Calculated properties

At the EAM (force field) level, PtAu₅(100) surface (C2/m) (film thickness 14.2 Å) shows a surface energy γ of 0.3 J/m².